Simulation summary

- Hf₂CuGa (space group Fm3̄m): PET-MAD-S 1.6 (machine-learned potential) (remark: without LO-TO splitting) maximum zone-center phonon frequency (no LO-TO splitting) 194 cm⁻¹
- RhNiCuAl₃ (space group P4mm): MACE-MPA-0 (machine-learned potential) (remark: without LO-TO splitting) maximum zone-center phonon frequency (no LO-TO splitting) 340 cm⁻¹